| Compound | System | Theory | Vertical rise Δz of F at 7.48 fs [Å] | Vertical rise Δz of F at 17.17 fs [Å] | Vertical rise Δz of F at 30.45 fs [Å] | Vertical rise Δz of F at 44.56 fs [Å] |
|---|---|---|---|---|---|---|
| F-modified Mo(110) (21.5 F nm⁻² added to the bare surface) | recoil ejection of F from the surface, 5.745 eV primary knock-on atom F in the topmost position, 1 F–Mo bond to the slab, directed along the normal toward vacuum, 0.84 nm² cell, 0 K, one simulation | r²SCAN molecular dynamics | 0.53 | 1.06 | 1.58 | 2.02 |